First-principles data

PtTi3S8 (R-3m, rhombohedral), at 3 GPa by r2SCAN+D3(BJ) -> theoretical smallest direct gap 0.163 eV